Calculated properties

FeMnSi$_{2}$ [Fm-3m, cubic] by GGA-PBEsol => a 5.495 angstrom
TiW$_{3}$ [Immm, orthorhombic] by r2SCAN+SOC => near-Fermi-level density of states (DOS, window half-width ≈ 0.2 eV) 0.725 states/eV per atom, Fermi-surface average of v$_{F}$ 4.156 10⁵ m/s
InSbS4 [P2/m], sheet, 1 layer by HSE => calculated smallest direct gap 1.706 eV
(110) NbPt$_{2}$ surface [Immm, orthorhombic], film thickness 9.1 Å by r²SCAN => calculated bandgap energy 0.00 eV
RuTa$_{2}$W [Fm-3m, cubic], neutral ruthenium-on-tungsten antisite defect (Ru$_{W}$), 32-atom supercell by rSCAN => near-Fermi-level density of states (DOS, window half-width ≈ 0.4 eV) 0.457 states/eV per atom
ScTe$_{4}$, slab model of the (100) surface, around 13 Å in thickness by GGA-PBEsol => a 6.304 angstrom, unit-cell edge length b 7.594 angstrom, average distance from each atom to its closest neighbor 2.870 angstrom, thickness between the outermost atoms 10.17 angstrom
BaCaGeS4 [P21/m], neutral Ge-on-Ca antisite, 56-atom cell by HSE => calculated widest DOS gap near the Fermi level E$_{F}$ 3.420 eV, calculated energy gap between occupied and unoccupied states 3.420 eV
MgMnSi [P4/nmm] by GGA-PBEsol => lowest zone-center optical phonon frequency (negative if imaginary) 178.5 cm⁻¹